Calculated properties

LDA run on orthorhombic cobalt monoboride (CoB) (#62), shear strain of +4.5% between the [100] and [010] directions (remark: doubtful: the average over energy may be far from the value at the Fermi level itself, and can even change the other way) finished: density of states within about 0.2 eV of the Fermi level = 0.200 states/eV per atom
HISS+SOC run on tetragonal Ba2IrO4 (#139) finished: density of states within about 0.2 eV of the Fermi level = 0.173 states/eV per atom
PBEsol run on Ru3CuAl6 (P3m1) finished: density of states within about 0.2 eV of the Fermi level = 0.497 states/eV per atom
r²SCAN run on PdNb2Te6 (C2/m), -4.5% uniaxial strain along [010], other dimensions held finished: density of states within about 0.2 eV of the Fermi level = 0.212 states/eV per atom
MS2 run on cubic ScIr2Ga (#225) finished: density of states within about 0.2 eV of the Fermi level = 0.098 states/eV per atom
mBEEF run on monoclinic Au3Pd7 (#12) finished: density of states within about 0.2 eV of the Fermi level = 1.173 states/eV per atom
WC run on tetragonal HfAg5 (#123) finished: density of states within about 0.2 eV of the Fermi level = 0.534 states/eV per atom
r2SCAN+D3(BJ) run on orthorhombic molybdenum diphosphide (MoP2) (#36) finished: density of states within about 0.2 eV of the Fermi level = 0.156 states/eV per atom
r²SCAN run on cubic SrWF6 (#225), initial space group I4/m (remark: doubtful: the average over energy may be far from the value at the Fermi level itself, and can even change the other way) finished: density of states within about 0.2 eV of the Fermi level = 1.951 states/eV per atom
r²SCAN run on tetragonal Hf2CrAg (#123) finished: density of states within about 0.2 eV of the Fermi level = 0.860 states/eV per atom, mean Fermi velocity = 3.242 10⁵ m/s, shear modulus (Hill average) = 39.62 GPa, Young's modulus (Hill average) = 108.2 GPa, elastic constant C11 = 213.9 GPa, elastic constant C12 = 97.26 GPa
PBEsol run on orthorhombic MnFeCo2Ni (#42), (001)-plane biaxial strain: -2.4% finished: density of states within about 0.2 eV of the Fermi level = 1.459 states/eV per atom, spin polarisation near the Fermi level = -19.47 %, largest spin moment on one atom = 2.167 μB, energy relative to the unstrained cell = 17.60 meV/atom, mean in-plane stress, positive in tension = -11.73 GPa
HSE06 run on hexagonal SrCuGe (#194) finished: density of states within about 0.2 eV of the Fermi level = 0.466 states/eV per atom, shear modulus (Hill average) = 10.62 GPa, Young's modulus (Hill average) = 29.88 GPa, elastic constant C11 = 79.31 GPa, elastic constant C12 = 78.61 GPa, elastic constant C13 = 21.37 GPa